Computed values

* monoclinic zirconium oxide, substitutional C impurity at the O site paired with a substitutional Si impurity at the Zr site, charge +3, spin 1/2, on the O site with 3 Zr at a mean 2.09 Å, about C1 symmetry, nucleus: Zr with 7 O at 2.05 to 2.46 Å, 3.21 Å from the atom with the most spin: HSE quadrupolar coupling constant of ⁹¹Zr -37.5 MHz, quadrupolar asymmetry parameter ηQ 0.40, integrated spin magnetization in the atom's Voronoi volume 0.015 electrons, s-projected spin magnetization within the atom's PAW sphere 0.005 electrons, p-orbital spin population in the atom's PAW sphere 0.001 electrons, integrated d spin density inside the atomic PAW sphere 0.010 electrons